First-principles data

formula; space group; theory; magnetic moment per atom [μB/atom]
BaCuZnAs2; I-4m2; r²SCAN+rVV10; 0.00